TiWAl<sub>6</sub> (space group P4/mmm), neutral V<sub>W</sub>, simulation box of 32 atoms by revPBE → mean density of states in a window of roughly ±0.4 eV centred on E<sub>F</sub> 0.291 states/eV per atom
trigonal BaSi<sub>2</sub> (space group P-3m1), K<sub>Ba</sub>, on 1 of 9 sublattice sites by GGA-PBE → mean density of states in a window of roughly ±0.4 eV centred on E<sub>F</sub> 0.330 states/eV per atom